{"formula": "θ-Al2O3", "sg": "No. 12", "case": "nitrogen–silicon defect pair (N_O–Si_Al), charge +1, spin 1/2, on the Al site with 4 O at a mean 1.77 Å and the O site with 3 Al at a mean 1.79 Å, about C1 symmetry, nucleus: N with 1 Si at 1.72 Å and 2 Al at 1.86 to 1.97 Å, part of the defect and with the most spin", "xc": "HSE06 hybrid DFT", "principal ¹⁴N hyperfine value (smallest in size) [MHz]": -12.8, "principal ¹⁴N hyperfine value (middle in size) [MHz]": -13.2, "principal ¹⁴N hyperfine value (largest in size) [MHz]": 107, "core-polarization part of the isotropic ¹⁴N hyperfine coupling [MHz]": -39.4}
{"formula": "gaseous TiCl(OH)2", "case": "name: chlorodihydroxotitanium", "xc": "binary-encounter-Bethe (BEB) theory on G0W0 levels//ωB97X-D3(BJ)", "remark": "not checked against measurements", "total electron-impact ionization cross section at 70 eV [Å²]": 11.3, "total electron-impact ionization cross section at 100 eV [Å²]": 11.2, "total electron-impact ionization cross section at 200 eV [Å²]": 9.23, "total electron-impact ionization cross section at 500 eV [Å²]": 5.60, "total electron-impact ionization cross section at 1000 eV [Å²]": 3.44}
{"formula": "zinc-blende-type GaN alloyed with Zn and Sn at cation fractions of 16.7% and 16.7%, respectively", "case": "cell and ions relaxed to zero stress, single Ga32Zn8Sn8N48 SQS cell", "xc": "HSE06 on r2SCAN+rVV10 geometries", "remark": "not checked against measurements", "highest filled level relative to the wurtzite phase's (aligned at the anions) [eV]": -0.29, "lowest empty level relative to the wurtzite phase's (aligned at the anions) [eV]": -0.05}
{"formula": "alpha-GaN", "case": "phosphorus–fluorine defect pair (P_N–F_i), net spin moment: 0 μB for charge +3, 1 μB for charge +2, metastable defect configuration for charge +3", "xc": "DD-r2SCAN + one-dimensional multiphonon theory with HSE06 coupling", "remark": "it has rearranged away from the named sites; one charge is never the lowest (negative U); the repulsion is overstated; such values missed their lab check badly, and real capture can be far faster", "direct multiphonon capture cross-section at 300 K (hole capture at charge +2) [cm²]": 1.1e-19}